Simulation summary

formula; system; functional; remark; initial-state ΔBE(O 1s) vs. the O mean in the defect-free film [eV]; ΔEB(O 1s, initial state) with respect to the same site in the defect-free cell [eV]
amorphous Ga-Zn oxide (Ga:Zn = 1:1); "O atom (bonded to 1 Ga and 2 Zn; 1.73 Å from the defect) at interstitial H (charge +1; as a hydroxyl; nearest metals Ga at 2.4 Å, Ga at 2.5 Å, Zn at 2.8 Å, Zn at 2.8 Å and Ga at 3.0 Å)"; r²SCAN; "not checked against measurements; a learned potential made the glass; without the cell's charged background, about 0.2 eV higher per unit of positive charge; with the core hole its sign may differ"; 0.11; 0.67